1. orthorhombic Nb₂FeLiO₆ (Pmm2), external pressure of 8 GPa: r2SCAN meta-GGA magnetic moment 0.31 μB/atom
2. monoclinic Co₃Fe₄Mn (Pm): MEAM (force field) (remark: without LO-TO splitting) highest zone-center phonon 311 cm-1